adsorbate-free Pd(111), I atom (bonded to 3 Pd of the surface; one of 2 alike) of reacted SiH2I2 (split into SiH (on Pd), H (on Pd) and 2 × I (on Pd)), coverage 0.95 × 10¹⁴ cm⁻² by r2SCAN on r2SCAN+rVV10 geometries (remark: other products may be lower) -> ground-state Bader charge of I -0.06 e, q_Bader(I) with the core hole (hole charge included) 0.12 e, screening electrons gained by the adsorbate with the core hole (Bader count, which overstates charge transfer) 0.87